With SCAN, we obtain for Ga2AlP2Sb [Cm] an electron effective mass of 0.24 electron masses.

With HISS, we obtain for neutral hydrogen in an interstitial position in LaIr4B4 (lanthanum iridium boride) [P4_2/n] (simulation box of 36 atoms) a density of states within about 0.4 eV of the Fermi level of 0.196 states/eV per atom.

With DFT (PBEsol), we obtain for the (001) facet of IrIn2O6 (iridium indium oxide) [P4_2/mnm] (14.7 Å thick film) a magnetic moment of 0.0 μB per atom.

With TM, we obtain for a neutral iodine-on-bismuth antisite defect in YbBi2O4I [P4/mmm] (simulation box of 32 atoms) a density of states within about 0.4 eV of the Fermi level of 0.490 states/eV per atom.

Calculations on a neutral Al-on-Nb antisite (site 4 of 5) in TiNb12Al3 [Pmmm] (32-atom cell) with HSE06 hybrid DFT yield a density of states within about 0.4 eV of the Fermi level of 0.791 states/eV per atom.

With SCAN+rVV10, we obtain for Au substituting for Cu in MgPdCuO4 [Imma] (1 in 4) (remark: doubtful: the moment doesn't fit the electron count, so bands are partly filled on this k-mesh) a net spin moment of the cell of 2.516 μB and a largest spin moment on one atom of 0.673 μB.

With DFT (PBEsol), we obtain for a slab cut parallel to the (001) plane of CrAl12 intermetallic (approximately 8 Å thick, with Ga on the outermost Al sites) a spin polarisation near the Fermi level of -10.18 %.

Calculations on a slab cut parallel to the (11-20) plane of PtAg3 intermetallic (t_film ≈ 8 Å, surface ∥ parent {110}_cubic, outermost Ag → Mg) with r2SCAN meta-GGA (remark: doubtful) yield a density of states within about 0.2 eV of the Fermi level of 0.409 states/eV per atom.

With optB88-vdW, we obtain for Si substituting for Tl in AuTlS2 [P4/mbm] (1 in 8) (remark: doubtful: it includes the strain energy of another functional's geometry) a substitution energy of 2.7 eV.

With HSE06 hybrid DFT, we obtain for Pb2SnSSe2 [I4/mmm] a lattice constant a of 6.078 Å, a lattice constant b of 6.079 Å, a lattice constant c of 18.13 Å, a density of 7.171 g/cm³, a mean distance to the nearest neighbour of 2.959 Å and a mean distance from Se to its 6 nearest neighbours of 3.047 Å.

With r2SCAN meta-GGA, we obtain for MgPd7Te2 (magnesium palladium telluride) [Fmmm] a lattice constant a of 5.672 Å, a lattice constant b of 5.675 Å and a lattice constant c of 22.21 Å.

Calculations on the sodium peroxide(11-20) surface [P6_3/mmc] (5.5 Å thick film) with HSE06 hybrid DFT yield a computed smallest direct gap of 2.871 eV.